Computed values

| Crystal | Symmetry | Case | Functional | Remark | Result | observed |
|---|---|---|---|---|---|---|
| BiY2CaPo2 | P-3m1, No. 164 | - | DFT (PBEsol) | - | line resistivity at 8 nm linewidth and 300 K (square cross-section) 53.5 μΩ-cm | - |
| thallium(I) formate | C2/c, No. 15 | - | r2SCAN meta-GGA | without LO-TO splitting | highest-frequency Γ mode without LO–TO splitting 2859 cm^-1 | - |
| beta-brass (ZnCu) | Pm-3m, No. 221 | - | r²SCAN+rVV10 | - | density 8.72 g cm⁻³; decomposition energy (negative if stable) 1 meV per atom; cohesive energy 3.02 eV atom⁻¹; D(E_F) 0.23 per eV per atom | density = 8.32 g/cm³ (zhanghengite, calculated from X-ray cell) |
| In2YLi | Cmcm, No. 63 | - | DFT (PBEsol) | - | calculated VBM–CBM gap 0.00 eV | - |
| hexagonal titanium diboride | - | - | DFT (PBEsol) | - | electrical resistivity anisotropy ratio (max/min) 1.26; smallest principal value of the phonon-limited resistivity tensor at room temperature 5.92 μΩ-cm; line resistivity at 8 nm linewidth and 300 K (square cross-section) 31.1 μΩ-cm | - |
| GaSi2As | I-42d, No. 122 | - | r2SCAN meta-GGA | - | magnetization M 0.00 μ_B/atom | - |
| niobium dioxide bromide | P21/m, No. 11 | - | derived from a calculation of effective masses (r²SCAN on HSE06+D3's structure, without spin-orbit coupling) | - | average in-plane electron effective mass (r2SCAN) 0.52 m₀ | - |
| InCd2Li2 | P4/mbm, No. 127 | - | r2SCAN meta-GGA | - | solar absorption efficiency of a flat surface 19 %; Q_LSP (−ε′/ε″) at 300 nm 2.76; optical reflectance for 300 nm light 78 %; luminous transmittance in daylight (10 nm film) 20 %; reflectance difference between polarizations at 300 nm 8 points | - |
| PtBi2TeSe4 | P3m1, No. 156 | compare: mixture | RPBE | - | RPBE equilibrium volume 36.59 Å³ per atom; formation energy computed using the RPBE functional -0.332 eV atom⁻¹ | - |
| ZrCaN2 | R-3m, No. 166 | - | r2SCAN meta-GGA | - | formation energy from the elements -1.77 eV atom⁻¹ | - |
| CaO2C2N2 | C2/m, No. 12 | - | r²SCAN+rVV10 | without LO-TO splitting | highest-frequency Γ mode without LO–TO splitting 2285 cm^-1 | - |
| BiLiSe2 | I41/amd, No. 141 | - | r²SCAN+rVV10 | - | density 6.45 g cm⁻³; cohesive energy 3.19 eV atom⁻¹ | - |
| BN | P-6m2 | - | a calculation of effective masses (r²SCAN on HSE06's structure, without spin-orbit coupling) | - | lowest hole effective mass in any crystal direction 0.68 m₀; maximum eigenvalue of the hole effective-mass tensor 8.04 m₀; splitting between the top two valence bands at the VBM 3.00 eV; minimum vertical separation between the two lowest conduction bands near the CBM (r2SCAN) 5.00 eV; minimum splitting between the top two valence bands near the VBM 3.00 eV | - |
| manganese bromide | Fd-3m, No. 227 | - | r²SCAN+U+rVV10 | - | formation energy from the elements -1.26 eV atom⁻¹ | MnBr2 (P-3m1): formation enthalpy = -92 kcal/mol (298 K, from Mn(s) and liquid Br2, evaluated from literature data) |
| CsTlI4 | I-4 | - | r2SCAN meta-GGA | - | density 4.71 g cm⁻³; decomposition energy (negative if stable) 19 meV per atom; cohesive energy 2.17 eV atom⁻¹ | - |
| NbTa2 | P-3m1, No. 164 | - | PBEsol with the coupling to phonons | - | Sommerfeld coefficient 16.54 mJ/(mol K²) | - |
| Sb2O2(CO3) | C2221 | - | r²SCAN, of the electrons alone, at long wavelengths | - | linear birefringence 0.081; index of refraction (n) 2.370 | - |
| TmNi4In | F-43m | - | r2SCAN meta-GGA | 4f moments left out | magnetization M 0.00 μ_B/atom | - |
| AcTlSe2 | P63/mmc, No. 194 | - | HSE06 hybrid DFT | - | calculated VBM–CBM gap 2.62 eV | - |
| Ba3Ga3Ge2TaO14 | P321 | - | r2SCAN meta-GGA | - | atomic volume 14.7 Å³ per atom | - |
| AcLi2RbF6 | P4/mmm, No. 123 | temperature: 300 | PET-MAD, anharmonic (SCPH), on a structure that the potential relaxed and DFT didn't | - | static frequency of the softest supercell mode at room temperature from SCPH with an MLIP -36 cm^-1; SCPH static frequency of the lowest cell-doubling phonon at room temperature with an MLIP -36 cm^-1; static SCPH frequency of the lowest zone-center optical mode (when polar) at room temperature using an MLIP 68 cm^-1; SCPH anharmonicity score at room temperature computed with a machine-learned interatomic potential 0.36 | - |
| NaH3S2 | C2/m | - | HSE06 hybrid DFT | - | calculated VBM–CBM gap 4.53 eV | - |
| Ac2CoGaO6 | Fm-3m | - | r²SCAN+U | - | incompressibility 199 GPa | - |
| MgPoF6 | R-3, No. 148 | - | r2SCAN meta-GGA | - | magnetization M 0.00 μ_B/atom | - |